HSE06 gives a S_{N}-Si_{Al} pair in wurtzite aluminum nitride (space group P63mc, No. 186) (charge +1, spin 1/2, about Cs symmetry, nucleus: N with 1 Si at 1.77 Å and 3 Al at 1.91 to 1.94 Å, 1.77 Å from the atom with the most spin, mean of 2 alike) an isotropic ¹⁴N hfcc of 36.1 MHz, a nitrogen-14 anisotropic hyperfine parameter (A∥ − a)/2 of 3.24 MHz, a quadrupolar coupling constant CQ for nitrogen-14 of 0.94 MHz, a η_EFG of 0.51, a net spin within the atom's Voronoi cell of 0.075 electrons and a s-orbital spin population in the atom's PAW sphere of 0.012 electrons.
PBEsol on HSE06 geometries gives Be on B's site next to N on B's site in h-BN (space group P63/mmc) (at the measured lattice, charge 0, spin 1/2, about Cs symmetry, nucleus: N with 3 B at 1.43 to 1.44 Å, 2.89 Å from the atom with the most spin) an isotropic ¹⁴N hfcc of 0.36 MHz, a nitrogen-14 anisotropic hyperfine parameter (A∥ − a)/2 of 1.85 MHz and a net spin within the atom's Voronoi cell of 0.035 electrons.